We ran DFT (r2SCAN) on a Fe substitutional on Mn in a sheet of Mn<sub>2</sub>NiO<sub>8</sub> (1 in 6) and found that its net spin moment of the cell is 7 μB and its largest spin moment on one atom is 1.441 μB.
When a Ba substitutional on Cs in CsKPdH<sub>4</sub> [I-4m2, tetragonal] (1 in 4) is calculated with DFT-PBEsol (remark: doubtful), the net spin moment of the cell is 0.182 μB and the largest spin moment on one atom is 0.007 μB.
When a Ru substitutional on W in 2H-WS<sub>2</sub> (1 in 8) is calculated with r2SCAN0, the net spin moment of the cell is 2 μB and the largest spin moment on one atom is 0.901 μB.
When neutral Cr on the La site in LaCrF<sub>6</sub> [Fm-3m, cubic] (32-atom cell) is calculated with r2SCAN+rVV10, the net spin moment of the cell is 15 μB and the largest spin moment on one atom is 2.686 μB.
We ran DFT-PBEsol on a Fe substitutional on Cu in chalcopyrite CuInSe<sub>2</sub> [I-42d, tetragonal] (12.5% Fe) and found that its net spin moment of the cell is 3.074 μB and its largest spin moment on one atom is 2.670 μB.
We ran DFT (r2SCAN) on neutral La on the Ag site (6-fold site) in LaAg<sub>3</sub>Sb<sub>2</sub> [P-3m1, trigonal] (36-atom cell) (remark: doubtful: the moment doesn't fit the electron count, so bands are partly filled on this k-mesh) and found that its net spin moment of the cell is 0.896 μB and its largest spin moment on one atom is 0.190 μB.
We ran SOGGA on Pb substituting for Y (site 1 of 2) in cubic Y2O3 [Ia-3] (1 in 16) and found that its net spin moment of the cell is 0.998 μB and its largest spin moment on one atom is 0.235 μB.
We ran DFT (r2SCAN) on a neutral O vacancy (site 2 of 3) in Sr2CoReO6 [P21/c] (40-atom cell) (remark: not the ground state; doubtful) and found that its net spin moment of the cell is 8 μB and its largest spin moment on one atom is 2.540 μB.
When a neutral Ga vacancy in GaPOS3 [P1] (36-atom cell) is calculated with r2SCAN+rVV10, the net spin moment of the cell is 1 μB and the largest spin moment on one atom is 0.327 μB.
When a Cr substitutional on Ge in Ga<sub>2</sub>GeO<sub>5</sub> [Pnnm, orthorhombic] (1 in 4) is calculated with DFT (r2SCAN), the net spin moment of the cell is 2 μB.
We ran r2SCAN+rVV10 on neutral F at an interstitial site in MnTe<sub>2</sub>S<sub>6</sub> [C2/m, monoclinic] (27-atom cell) and found that its net spin moment of the cell is 10 μB and its largest spin moment on one atom is 3.678 μB.
When a neutral Se vacancy in FeTeSe [P2/m] (24-atom cell) is calculated with hybrid DFT (HSE06), the net spin moment of the cell is 6 μB and the largest spin moment on one atom is 2.304 μB.
We ran r2SCAN+rVV10 on a Cr substitutional on Si in MgSiO<sub>3</sub> post-perovskite (25% Cr) and found that its net spin moment of the cell is 2 μB and its largest spin moment on one atom is 1.818 μB.
When a S substitutional on Br in AcHBrI [R3m, rhombohedral] (1 in 7) is calculated with MS-B86bl, the net spin moment of the cell is 0.999 μB and the largest spin moment on one atom is 0.421 μB.
We ran r2SCAN+rVV10 on a Pb-on-In substitution (PbIn) in rhombohedral InGaAl2O6 [R3m, #160] (1 in 4) (remark: doubtful: the moment doesn't fit the electron count, so bands are partly filled on this k-mesh) and found that its net spin moment of the cell is 0.874 μB and its largest spin moment on one atom is 0.173 μB.
We ran v2-sregTM on a Ta substitutional on Sn in chalcopyrite ZnSnSb<sub>2</sub> (1 in 8) and found that its net spin moment of the cell is 0.996 μB and its largest spin moment on one atom is 0.560 μB.